Calculated properties

1. monoclinic zirconium oxide, Rh_{Zr}, charge +1, spin 1, about C1 symmetry, nucleus: Zr with 7 O at 2.03 to 2.32 Å, 3.45 Å from the atom with the most spin: DFT-HSE06 (remark: not checked against measurements) ⁹¹Zr quadrupole coupling constant CQ -20.4 MHz, asymmetry of the EFG tensor 0.85
2. alpha-Al2O3 (R-3c), Y on Al's site next to Zr on Al's site, charge 0, spin 1/2, about C3 symmetry, nucleus: Zr with 6 O at 2.05 to 2.16 Å, part of the defect and with the most spin: DD-PBE0 on HSE06 geometries (remark: not checked against measurements) ⁹¹Zr quadrupole coupling constant CQ -0.27 MHz
3. HZO (Pc), Al_{Zr}-Ga_{Hf} complex, polar orthorhombic phase, Hf and Zr in alternate (001) planes, charge -1, spin 1/2, about C1 symmetry, nucleus: Zr with 7 O at 2.01 to 2.42 Å, 2.42 Å from the atom with the most spin: DFT-HSE06 (remark: this charge is never the stable one) ⁹¹Zr quadrupole coupling constant CQ -37.3 MHz, asymmetry of the EFG tensor 0.65, net unpaired spin inside the atomic Voronoi polyhedron -0.009 electrons, PAW-sphere s spin population of the atom -0.002 electrons, integrated d spin density inside the atomic PAW sphere -0.006 electrons
4. aluminum nitride, O_{N}-Zr_{Al} complex, charge +1, spin 1/2, about Cs symmetry, nucleus: Zr with 4 N at 2.04 to 2.69 Å and 1 O at 2.20 Å, part of the defect and with the most spin: DFT-HSE06 (remark: not checked against measurements) ⁹¹Zr quadrupole coupling constant CQ 17.4 MHz, asymmetry of the EFG tensor 0.77
5. zircon-type ZrSiO4, N_{O}-V_{O} complex, charge 0, spin 1/2, about Cs symmetry, nucleus: Zr with 1 N at 2.11 Å and 7 O at 2.14 to 2.34 Å, 3.55 Å from the atom with the most spin: DD-PBE0 on HSE06 geometries (remark: this charge is never the stable one) ⁹¹Zr quadrupole coupling constant CQ -31.8 MHz, net unpaired spin inside the atomic Voronoi polyhedron 0.025 electrons
6. polar orthorhombic hafnium dioxide (Pca2_1), C_{O}-Zr_{Hf} complex, charge +1, spin 1/2, on the O site with 4 Hf at a mean 2.18 Å, about C1 symmetry, nucleus: Zr with 7 O at 1.97 to 2.80 Å and 1 C at 2.25 Å, part of the defect, 2.25 Å from the atom with the most spin: PBEsol on HSE06 geometries (remark: the electron may be partly the host's own) ⁹¹Zr quadrupole coupling constant CQ 49.2 MHz, net unpaired spin inside the atomic Voronoi polyhedron 0.004 electrons
7. α-quartz silicon dioxide (P3_221), Zr_{Si}-Zr_{Si} complex, charge -1, spin 1/2, about C1 symmetry, nucleus: Zr with 4 O at 1.97 to 1.99 Å, part of the defect and with the most spin: DD-PBE0 on HSE06 geometries (remark: not checked against measurements; a lower, rearranged state exists) ⁹¹Zr quadrupole coupling constant CQ 57.7 MHz